First-principles data

diamond cubic elemental silicon, C_Si–N_i complex, charge +1, Cs symmetry
functional: HSE06 at r2SCAN's lattice
shortest defect bond length d_N-Si from a single-k-point calculation in the 64-site supercell: 1.691 angstrom
shortest defect bond length d_C-Si from a single-k-point calculation in the 64-site supercell: 1.866 angstrom

4H-SiC (P63mc), I on C's site, 4H polytype, hexagonal (h) C site, charge +3, no free-carrier scattering, 1e20 defects/cm³
functional: PBEsol (partly with r2SCAN force constants) + T-matrix and Boltzmann transport
remark: the same calculation in r2SCAN missed its lab check on dopants that give free carriers; from a small supercell, whose images affect the defect strongly
average phonon-defect scattering rate at 2 THz due to the mass difference only: 1.9 ns⁻¹
average phonon-defect scattering rate at 3 THz due to the mass difference only: 17 ns⁻¹
average phonon-defect scattering rate at 4 THz due to the mass difference only: 160 ns⁻¹
average phonon-defect scattering rate at 6 THz due to the mass difference only: 190 ns⁻¹
average phonon-defect scattering rate at 8 THz due to the mass difference only: 69 ns⁻¹
average phonon-defect scattering rate at 12 THz due to the mass difference only: 84 ns⁻¹